Q: What does HSE06 on r²SCAN geometries give for an In atom (bonded to 5 O; 2.80 Å from the defect) at interstitial H (charge -1; as H on metal; nearest metals In at 1.8 Å, In at 2.8 Å, Zn at 3.1 Å, Ga at 3.1 Å and Zn at 3.3 Å) in a-InGaZnO4 (cooling rate 270 K/ps) (remark: such values missed their lab check, which had only other elements; a learned potential made the glass; usually not the lowest form at this charge)?
A: The ¹¹⁵In quadrupolar coupling constant C_Q is -332 MHz.